Calculated properties

Sn$_{3}$Pt$_{2}$S$_{8}$Se$_{2}$ [P3m1] / r2SCAN+D3(BJ) / volume 21.8 Å³/atom